| compound | system | method | remark | built-in potential at zero displacement field (top minus bottom electron barrier) [V] |
|---|---|---|---|---|
| short-circuited TiN(111)/Al₀.₆₇Sc₀.₃₃N(0001)/TiN(111) capacitor with a wurtzite film and Ti-terminated electrodes | 8 cation planes thick, ordered alloy with zigzag chains of the rarer cation, rock-salt TiN strained to fit the film, single domain, with Ga in place of all the outermost cations at its top interface | LDA on r2SCAN+rVV10 geometries | not checked against measurements; the electrode is strained by up to 5.6%; an interface reacted; carriers spilled into the film in r2SCAN+rVV10, so barriers and fields reflect a pinned band edge, not the interface; such voltages were far off in lab checks, mostly with the wrong sign | -1.05 |